DFT results

- Sb₄Se₃ in R-3m, #166: r2SCAN+D3(BJ) E_form -0.18 eV per atom